DFT results

crystal & space group & system & theory & remark & result \\
\hline
SiIN(C(CH$_3$)(NCH$_3$))(CH$_3$)* on NiSi(010), Ni/Si termination, axis setting b < a < c & - & - & RPBE//rev-vdW-DF2 & the same calculation in rev-vdW-DF2 missed its lab check & E$_{form}$ relative to CH$_4$, NH$_3$, SiH$_4$, HI and H$_2$ gases 3.70 eV \\
hydroxylated m-ZrO$_2$(001) surface at a bridging OH coverage of 7.5 nm⁻² & - & band of the O-H stretch of OH bonded to Mo and two Zr (one mode per cell) at the reacting site after the step O-H* + MoO2Cl2 → O-MoO2Cl* + HCl, 1.1 nm² cell & r2SCAN+rVV10 & such values missed their lab check in r2SCAN+rVV10; the product may have lower forms & harmonic vibrational frequency 3755 cm⁻¹; anharmonic frequency (Morse estimate) 3567 cm⁻¹; harmonic frequency with H replaced by D 2733 cm⁻¹ \\
β-Ga2O3 & C2/m & Al on Ga's site next to a vacancy of O, on the Ga site with 6 O neighbours at a mean 2.00 Å and the O site with 3 Ga neighbours at a mean 1.87 Å, net spin 1 μB at charge +1 and 0 μB at charge 0, in a metastable form at charge +1 & DD-r2SCAN & one charge is never the lowest (negative U); the pair isn't bound at some charges; such barriers missed their lab check, and real ones can be far lower & Marcus-theory energy barrier to electron capture, initial charge +1 0.28 eV \\
amorphous InGaZnO_x (In/Ga/Zn molar ratio 1/3/2) & - & O atom (bonded to 1 Ga and 2 Zn; 3.07 Å from the defect) at an O vacancy with one H 2.2 Å away (charge -1; as H on metal; the missing O was bonded to 3 Ga; the metals nearest to the vacant site are Ga at 1.6 Å, Ga at 1.6 Å, Ga at 2.5 Å, Ga at 3.2 Å and Ga at 3.3 Å) & r²SCAN & not checked against measurements; a learned potential made the glass; metals trap two of the electrons, and in HSE06 such forms are almost never as stable as charge +1; without the cell's charged background, about 0.2 eV higher per unit of positive charge; with the core hole its sign may differ & initial-state oxygen 1s core-electron binding energy minus its mean value in the film without defects -0.27 eV; initial-state O 1s core-level binding energy shift relative to the same atom in the defect-free structure 0.01 eV \\
orthorhombic HfO$_2$ & Pca2$_1$ & polar orthorhombic structure, axes b < c < a, in shear on (001) along [100], other stresses relaxed & r²SCAN & past the peak, where the crystal may have given way & ΔV/V$_0$ at shear strain γ = 7.9% 1.4 % \\
wurtzite GaN & - & Zn–F complex (Zn$_\text{Ga}$–F$_\text{N}$), charge 0, spin 1/2, about C1 symmetry & HSE06 & this charge is never the stable one & net spin magnetization summed over all F sites 0.13 electrons; net spin magnetization summed over all Ga sites 0.50 electrons; net spin magnetization summed over all N sites 0.34 electrons; net spin magnetization summed over all Zn sites 0.03 electrons \\
reaction Si3H8* → SiH3SiH2SiH2* + H* on Si-terminated IrSi(011) (axes b < a < c) precovered with 2.5 CH2CHCH2 per nm² & - & 1.57 nm² cell & harmonic transition-state theory on r2SCAN+rVV10//rev-vdW-DF2 & the same calculation in rev-vdW-DF2 missed its lab check on clean surfaces' barriers; the layer rearranges into a higher form than its reference, and a lower one may exist; an adsorbate has partly split; an adsorbed state may be short-lived; the saddle has no imaginary mode on a rigid slab; the saddle is mainly another motion than the bond's breaking & log10(k$_{rev}$/s⁻¹) at 300 °C, per site at unit coverages -5.8 \\
trigonal Nb$_2$N & P$\bar{3}$1m & Mn-on-Nb substitution (Mn$_\text{Nb}$) & optB86b-vdW on r2SCAN geometries & not checked against measurements & Mn impurity formation energy, referenced to bulk Mn and bulk Nb 1.68 eV \\